Calculated properties

We ran DFT-PBEsol on Pt5Au in P4/mmm and found that its enthalpy of formation is 0.02 eV atom⁻¹. We ran DFT-PBEsol on Al5Rh6Ti in No. 65 and found that its enthalpy of formation is -1.04 eV atom⁻¹.